{"compound": "Na5MoNO4", "space_group": "Cmcm", "system": "S substituting for N, 1 in 4", "method": "DFT (r2SCAN)", "net spin moment of the cell [μB]": 1}
{"compound": "Ru4Ir", "space_group": "R-3m", "method": "WC", "density of states within about 0.2 eV of the Fermi level [states/eV per atom]": 1.003}